Calculated properties

Crystal  Functional  Remark  Result
O-terminated diamond(001) contacted by Al  r2SCAN with HSE06 band edges  this method failed its lab check  n-type Schottky barrier height 2.69 eV; p-type Schottky barrier height 2.61 eV
tetragonal In(110) on orthorhombic CaH₂(100)  r2SCAN+rVV10 with HSE06 band edges  this method failed a lab check: a barrier's change between two metals on one substrate  n-type Schottky barrier height 1.76 eV; p-type Schottky barrier height 2.37 eV
RuZn3 on 6H-SiC(000-1)  r2SCAN with HSE06 band edges  this method failed its lab check  n-type Schottky barrier height 0.83 eV; p-type Schottky barrier height 2.08 eV
NiAl(110) bonded to baddeleyite-type ZrO₂(111)  r2SCAN+rVV10 with HSE06 band edges  -  n-type Schottky barrier height 1.22 eV